First-principles data

subsurface interstitial P under the Si-terminated NbSi2(10-12) surface, 1.0 P atoms/nm², most stable site 2.15 to 4.3 Å deep / rev-vdW-DF2 (remark: metastable, as a structure with a displaced host atom lies over 1 eV lower) / P vibrational frequency (lowest of three modes, frozen lattice): 336 1/cm / P vibrational frequency (second highest of three modes, frozen lattice): 373 1/cm / ν_max(P) (highest of 3 modes, fixed host): 389 1/cm